K2NiF4-type Sr2CoO4, j: 1.05, double counting: following, bands: r2scan, kelvin: 600 / r2SCAN+DMFT at 600 K with J = 1.05 eV / magnetic-ion contribution to the states at the poorer edge of the DMFT gap (0 if there is no gap or a wide band sets it) 0.00 %